Calculated properties

A Zn atom (bonded to 4 O; 3.53 Å from the defect) at an O vacancy holding one H (charge +1; as H on metal; the missing O was bonded to 1 In, 1 Ga and 1 Zn; nearest metals Ga at 1.7 Å, Zn at 1.9 Å, In at 2.9 Å, Zn at 3.5 Å and Ga at 3.5 Å) in In-Ga-Zn oxide (amorphous, 1:2:1 metal atomic ratio) was studied in HSE06 on r2SCAN geometries (remark: such values missed their lab check; a learned potential made the glass; includes a lasting rearrangement of the glass), where its quadrupole coupling C_Q of ⁶⁷Zn equals 20.2 MHz. Within PBEsol, the Cu atom occupying one Sc site at a Σ11 (113)/[1-10] symmetric tilt grain boundary in Cu3Au-type Al3Sc (areal solute density 1/1.11 nm⁻²) (remark: not checked against measurements) is found to have a Rice-Wang change in the work of separation per solute atom (negative if embrittling) (solute at its most stable site on either fracture surface) of -0.26 eV. polar orthorhombic HfO2 with Ti substituting for 6.25% of the cations (in-plane lattice fixed to the polar phase's (001) plane at +3% biaxial strain, most stable orientation of this phase, one Hf30Ti2O64 special quasirandom structure) was studied in r2SCAN+rVV10 (remark: not checked against measurements), where its shortest edge of the pseudocubic cell equals 4.927 Å, its middle edge of the pseudocubic cell equals 5.148 Å and its longest edge of the pseudocubic cell equals 5.379 Å. wurtzite AlN with 4.17% Lu on the cation sublattice (single-domain, fully relaxed Al46Lu2N48 supercell, one special quasi-random structure) was studied in r2SCAN+rVV10 (remark: this method missed its lab check), where its piezoelectric constant d33 equals 6.0 pm/V, its piezoelectric constant d31 equals -2.4 pm/V, its piezoelectric constant d15 equals -2.8 pm/V and its piezoelectric constant d33,f of a clamped film (along c) equals 4.41 pm/V. Within B2GP-PLYP-D3(BJ)//ωB97X-D3(BJ), the gas-phase dissociative electron attachment e⁻ + NiCl2(SMe2) → NiCl(SMe2) + Cl⁻ (remark: not checked against measurements) is found to have a thermochemical threshold energy at 0 K of -0.92 eV. Within r2SCAN-D4/SMD//B3LYP-D4, the Si–O bond-breaking reaction of water with Si(OSiH3)(OH)2-OSiH3 (a cluster mimicking SiO2) promoted by F⁻(aq) (3 additional explicit waters, etchant concentration 1 mol/L, associative mechanism, alternative to the lowest-energy path located) (remark: this method missed its lab check) is found to have a Gibbs energy barrier at 25 °C (largest rise from the reactants or any minimum reached first) of 66.5 kJ/mol. an isolated neutral N–Cd atom pair (lowest state found, E_int/V_nn, with V_nn the nuclear repulsion energy) was studied in scalar-relativistic r2SCAN (remark: not checked against measurements), where its screening function (0.15 Å apart) equals 0.341, its screening function (0.2 Å apart) equals 0.266, its screening function (0.25 Å apart) equals 0.207, its screening function (0.3 Å apart) equals 0.162, its screening function (0.35 Å apart) equals 0.130 and its screening function (0.4 Å apart) equals 0.106. pyridine adsorbed on α-cristobalite SiO2(101) with 4.9 F per nm² (coverage 0.61 × 10¹⁴ cm⁻², molecular state) was studied in ωB97M-V//r2SCAN+rVV10 (remark: not checked against measurements), where its adsorption energy (negative if bound) equals -0.62 eV. CaTiO3 in its perovskite form ((111) film at 0% biaxial strain, space group Pnma, pseudocubic axes a ≤ b ≤ c) was studied in PBEsol on r2SCAN+rVV10 geometries (remark: not checked against measurements; its symmetry isn't settled), where its mean Born effective charge of O along a equals -3.15 e, its mean Born effective charge of O along b equals -3.14 e and its mean Born effective charge of O along c equals -3.14 e. P42/nmc tetragonal HfO2:N (9.38% of anion sites) with charge-compensating V_O (4.69% of O sites) (no applied stress or strain, modeled with a Hf32O55N6 cell) was studied in LDA (remark: the same calculation in r2SCAN+rVV10 missed its lab check; the cell is held, and may deform if free; functionals disagree widely), where its mean static permittivity (at fixed strain) equals 42.3, its lowest principal static permittivity (at fixed strain) equals 26.6, its middle principal static permittivity (at fixed strain) equals 41.0 and its highest principal static permittivity (at fixed strain) equals 59.5. B-decorated Σ7 (21-30)[0001] STGB of HCP Ru (interstitial site, solute coverage 3.28 atoms/nm²) was studied in r2SCAN + Landauer transport (remark: this method missed its lab check on pure metals' clean boundaries; the solute changed the boundary's structure; may not be converged), where its specific resistance added to the clean boundary's equals 0.16 fΩ m², its specific resistance equals 0.735 fΩ m², its mean electron reflection probability equals 51.8 % and its Landauer conductance per area equals 0.7051 ×10¹⁵ S/m². Within harmonic transition-state theory on RPBE//rev-vdW-DF2, the splitting of surface-bound MoBr into adsorbed molybdenum and bromine atoms on Si-terminated Mo5Si3(110) (remark: the barrier may be too low, as DFT didn't follow the whole path) is found to have a log10 of the forward rate constant in s⁻¹ (200 °C) of 0.7, a log10 of the forward rate constant in s⁻¹ (300 °C) of 2.9, a log10 of the forward rate constant in s⁻¹ (400 °C) of 4.3 and a log10 of the backward rate constant in s⁻¹ (300 °C, per site at unit coverages) of 6.6.